Within CCSD(T)//ωB97X-D3(BJ), the gas-phase protolysis SnCl4 + N2H4 → Sn(NH2NH)Cl3 + HCl (remark: the same calculation in ωB97M-V missed its lab check on activation energies; the saddle lies below the separated products; its basis overbinds saddles with such heavy atoms, so the barrier is probably too low) is found to have a H(TS) − H(separated reactants) at 298 K on the singlet (S = 0) surface of 51.7 kJ mol⁻¹. The reaction Ru(tmm)(CO)3 → C7H5O3Ru* + H* (by C-H scission, and then H2O leaves to the gas, taking the surface's OH with it; Ru(tmm)(CO)3 = tricarbonyl(trimethylenemethane)ruthenium) on (0001) surface of wurtzite CoO bearing 5.7 bridging OH groups per square nanometre, representing cobalt native oxide (1.40 nm² surface unit cell) was studied in optB88-vdW//r²SCAN+rVV10 (remark: r2SCAN+rVV10 missed its lab check on barriers; a lower path may exist; this method nearly closes the oxide's gap), where its reaction barrier from the adsorbed state equals 0.86 eV and its transition-state energy referenced to the reactants at infinite separation equals 0.20 eV. Within r²SCAN + SOC + Boltzmann transport, CsCl-type PdIn (remark: the same calculation in r2SCAN missed its lab check) is found to have an intrinsic (phonon-limited) resistivity ρ at 295 K of 10.5 μΩ·cm, an intrinsic (phonon-limited) resistivity ρ at 373 K of 13.3 μΩ·cm and an intrinsic (phonon-limited) resistivity ρ at 673 K of 24.1 μΩ·cm. Within detailed balance with unit sticking on r²SCAN+rVV10//rev-vdW-DF2, SiH3F adsorbed on Si-terminated Mo3Si(110) (remark: the same calculation in rev-vdW-DF2 missed its lab check on binding energies) is found to have a log10(kd/s⁻¹) for desorption at 200 °C of -0.9, a log10(kd/s⁻¹) for desorption at 300 °C of 2.2 and a log10(kd/s⁻¹) for desorption at 400 °C of 4.4. AlEt3 adsorbed on Ir(111), with a quarter layer of O in fcc hollows (2×2) (associative (non-dissociative) adsorption at 0.98 nm⁻²) was studied in rev-vdW-DF2 (remark: at best metastable, as a reacted form is lower in r2SCAN+rVV10), where its length of the shortest adsorbate-to-surface Al-O bond equals 1.88 Å. dissociative electron attachment to gas-phase WS producing W⁻ and S was studied in r²SCAN-D4//ωB97X-D3(BJ) (remark: not checked against measurements; includes a large, rough spin-orbit shift; a ground state's spin is unsure), where its Eth (thermochemical, 0 K) equals 4.04 eV. the gas-phase reaction PbCl2 → PbCl + Cl was studied in ωB97M-V//PBE0-D3(BJ) (remark: spin-orbit coupling is treated only roughly), where its BDE_298 equals 323.9 kJ mol⁻¹, its reaction free energy at 298 K and 1 bar equals 290 kJ mol⁻¹, its reaction free energy at 500 K and 1 bar equals 267 kJ mol⁻¹ and its reaction free energy at 700 K and 1 bar equals 244 kJ mol⁻¹. Within optB88-vdW//rev-vdW-DF2, the reaction cyclo[CH(SiH3)CHCHCHCH]* → cyclo[CH(SiH2)CHCHCHCH]* + H* on Si/Ti-terminated C54-TiSi2(131) (axes a < b < c) (remark: not checked against measurements; an adsorbate has partly split) is found to have a ΔrE for separately adsorbed species of -0.01 eV.